First-principles data

formula; space group; case; method; theoretical Eg [eV]
triclinic C9H9ClN2O2; P-1; +1.6% biaxial strain in the (001) plane; r²SCAN+D3(BJ)-ATM; 2.64